Compound, System, Functional, Remark, Result
amorphous SiO2 with 4.1 OH per nm², "reaction O-H* + RuO4 → O-RuO3(OH)* at a full inhibitor layer of (dimethylamino)trimethylsilane (bound by SiMe3(NMe2) + H* → SiC3H9* + C2H7N; 2.8 per nm²), 1.45 nm² cell", r2SCAN+rVV10, not checked against measurements; one patch of a glass that a learned potential made; the slab has a lower form, "transition-state energy referenced to the reactants at infinite separation 1.41 eV; activation energy from the adsorbed state 1.86 eV; shift of the transition-state energy by the inhibitor, inhibited less uninhibited surface, each at its best site 0.78 eV; energy of the adsorbed products relative to the separated reactants 1.19 eV"
clean Ru(0001) surface, "reaction RuCp2 → C10H9Ru* + H* (by C-H scission; RuCp2 = bis(cyclopentadienyl)ruthenium) at a full inhibitor layer of pyridine (bound by pyridine → pyridine*; 2.5 per nm²), lateral cell area: 1.57 nm²", rev-vdW-DF2//r2SCAN+rVV10, "not checked against measurements; the inhibitors move aside, over an unknown barrier", "transition-state energy referenced to the reactants at infinite separation 0.73 eV; activation energy from the adsorbed state 1.40 eV; shift of the transition-state energy by the inhibitor, inhibited less uninhibited surface, each at its best site 2.45 eV; energy of the adsorbed products relative to the separated reactants -0.09 eV"
β-Si3N4(0001) slab capped with 6.0 OH/nm² and 6.0 NH/nm², "etch step (*N)2SiF2 + HF(g) + NH3(g) → (*N)SiF3 + *NH + NH3(g) (HF breaking the Si-N back bond, with NH3 as the proton's relay; once the site has reacted with 1 HF; the site also has a dative bond to *NH2), periodic slab with a lateral area of 1.50 nm²", rev-vdW-DF2//r2SCAN+rVV10, "r2SCAN+rVV10 missed its lab check on barriers; a higher saddle may lie on the way; a lower path may exist; the saddle covers only a later part of the step; the surface is metastable, as it has a lower form", ΔE‡ measured from the separated reactants -0.05 eV
clean W(110) surface, "reaction HfCp(NMe2)3 → C11H22HfN3* + H* (by C-H scission; HfCp(NMe2)3 = (cyclopentadienyl)tris(dimethylamido)hafnium) at a full inhibitor layer of octylphosphonic acid (bound by OctPO3H2 → PC8H18O3* + ½ H2; 5.4 per nm²), lateral cell area: 1.48 nm²", optB88-vdW//r2SCAN+rVV10, "not checked against measurements; a surface atom is drawn up, over an unknown barrier; from a constrained structure, not a true saddle", "transition-state energy referenced to the reactants at infinite separation 10.37 eV; activation energy from the adsorbed state 11.19 eV; shift of the transition-state energy by the inhibitor, inhibited less uninhibited surface, each at its best site 12.89 eV"